First-principles data

crystal & symmetry & theory & calculated energy band gap [eV] \\
\hline
Y₂FeRh₅B₂ & P4/mbm & r2SCAN meta-GGA & 0.0 \\